Computed values

According to GGA-PBEsol, Co₆IrGe₄ (P3m1) (remark: without LO-TO splitting) has an ω_max(Γ) of 310 cm^-1.
At the GGA-PBEsol level, La₆GdSe₈ (Fm-3m) (remark: without LO-TO splitting) shows an ω_max(Γ) of 188 cm^-1.
According to MEAM (force field), Mn₁₄FeCo (P4/mmm) (remark: without LO-TO splitting) has an ω_max(Γ) of 240 cm^-1.
According to GGA-PBEsol, Ag₂Ge₄O₉ (Pca2₁) (remark: without LO-TO splitting) has an ω_max(Γ) of 838 cm^-1.